Calculated properties

formula  space group  case  functional  remark  result  measured
diindium trioxide  R-3m  -  PBEsol  doubtful  c 10.60 Å  -
LaH2F  P6/mmm  -0.8% uniaxial strain along [11-20]  PBEsol  -  c 4.611 Å; theoretical density 3.905 g/cc; mean NN distance 2.338 Å; minimum first-shell distance around La 2.306 Å; longest center-to-vertex distance in the La coordination polyhedron 2.388 Å; average lateral strain 0.132 %  -
Mg₂Zn₃S₅  R3m  biaxially strained by -1.5% in the (0001) plane  PBEsol  -  c 48.09 Å; theoretical density 3.346 g/cc; mean NN distance 2.339 Å; minimum first-shell distance around Mg 2.385 Å; longest center-to-vertex distance in the Mg coordination polyhedron 2.447 Å; strain along the (0001) plane normal 1.077 %  -
ZrTi₂N₃  I4/mmm  -4.5% uniaxial deformation along [100]  PBEsol  -  c 13.07 Å; theoretical density 6.315 g/cc; mean NN distance 2.081 Å; minimum first-shell distance around Zr 2.149 Å; longest center-to-vertex distance in the Zr coordination polyhedron 2.221 Å; average lateral strain 1.175 %  -
α-quartz beryllium difluoride  -  -  PBEsol  -  c 5.227 Å; theoretical density 2.266 g/cc; mean NN distance 1.553 Å  a = 4.739, c = 5.179 Å (trigonal, α-quartz type); BeF2 (amorphous, vitreous): density = 2 g/cm³
Ag₂CuGa  P4/mmm  external pressure of 16 GPa  PBEsol  doubtful  c 3.717 Å  -
CoNiCu  I4mm  biaxially strained by -1% in the (100) plane  PBEsol  -  c 10.47 Å; theoretical density 9.487 g/cc; mean NN distance 2.411 Å; minimum first-shell distance around Co 2.397 Å; longest center-to-vertex distance in the Co coordination polyhedron 2.503 Å; strain along the (100) plane normal 0.745 %  -
CSi7  R3  -1% uniaxial strain along [11-20]  PBEsol  -  c 5.641 Å; theoretical density 2.798 g/cc; mean NN distance 2.075 Å; minimum first-shell distance around Si 1.903 Å; longest center-to-vertex distance in the Si coordination polyhedron 2.359 Å; average lateral strain 0.237 %  -
copper(I) orthovanadate  I-42m  +2% uniaxial deformation along [100]  PBE  -  c 9.003 Å; theoretical density 5.319 g/cc; mean NN distance 1.878 Å; minimum first-shell distance around V 1.778 Å; longest center-to-vertex distance in the V coordination polyhedron 1.778 Å; average lateral strain -0.986 %  -
Ruddlesden-Popper Ba₂RuO₄  -  -2% uniaxial deformation along [100]  PBEsol  -  c 13.41 Å; theoretical density 7.057 g/cc; mean NN distance 2.193 Å; minimum first-shell distance around Ba 2.681 Å; longest center-to-vertex distance in the Ba coordination polyhedron 2.797 Å; average lateral strain 0.806 %  Ba2RuO4 (K2NiF4 type, I4/mmm): a = 3.99, c = 13.43 Å (powder, synthesised at 65 kbar and 1200 C, x-ray diffraction)
NiBN₂  P-6m2  -  rVV10  doubtful  c 6.613 Å  -
LaBiFe₂O₆  R3  biaxially strained by -1.5% in the (11-20) plane  PBE  -  c 13.58 Å; theoretical density 7.479 g/cc; mean NN distance 2.041 Å; minimum first-shell distance around O 1.933 Å; longest center-to-vertex distance in the O coordination polyhedron 2.141 Å; strain along the (11-20) plane normal 1.200 %  -